| Compound | Symmetry | Functional | Result |
|---|---|---|---|
| monoclinic CdZnHg2Se3Te | Cm, No. 8 | DFT (r2SCAN) | shear modulus (Hill average) 16.68 GPa; Young's modulus (Hill average) 45.04 GPa; highest zone-centre vibration of the computed cell 192.3 cm⁻¹; energy of mixing from CdHg3Se3Te and CdZn3Se3Te in the R3m structure 3.847 meV/atom; Poisson's ratio (Hill average) 0.350; longitudinal speed of sound in a polycrystal 3.275 km/s |
| trigonal CsCaSbCl6 | P312, No. 149 | DFT (PBEsol) | shear modulus (Hill average) 4.37 GPa; Young's modulus (Hill average) 11.78 GPa; elastic constant C11 24.00 GPa; elastic constant C12 15.34 GPa; elastic constant C13 9.23 GPa |
| tetragonal Ti4MoWP4 | P4/m, No. 83 | PET-OMAD-S (machine-learned potential) | shear modulus (Hill average) 100.4 GPa; Young's modulus (Hill average) 253.8 GPa; highest zone-centre vibration of the computed cell 389.4 cm⁻¹; energy of mixing from Ti2WP2 and Ti2MoP2 in the P4/mbm structure -1.217 meV/atom; Poisson's ratio (Hill average) 0.264; longitudinal speed of sound in a polycrystal 6.594 km/s |
| monoclinic Mg4AlGa3S10 | Cm, No. 8 | MACE-MPA-0+D3(BJ) (machine-learned potential) | shear modulus (Hill average) 27.53 GPa; Young's modulus (Hill average) 69.79 GPa; highest zone-centre vibration of the computed cell 536.9 cm⁻¹; energy of mixing from Mg2Ga2S5 and Mg2Al2S5 in the P-3m1 structure -2.081 meV/atom; Poisson's ratio (Hill average) 0.268 |